Compound, Space group, System, Functional, Change in net magnetic moment per vacancy [μB]
Li2Mo3S4, P1, neutral Mo vacancy, r2SCAN+rVV10, 0.00
LaAu6Ga4, P-6m2, neutral Ga vacancy, r2SCAN meta-GGA, 0.00
monoclinic NbTe2, C2/m, neutral Te vacancy, r2SCAN+rVV10, 0.00
tetragonal Mg2MnF6, "P4_2/mnm, no. 136", neutral Mn-site vacancy (V_Mn), r2SCAN+rVV10, -7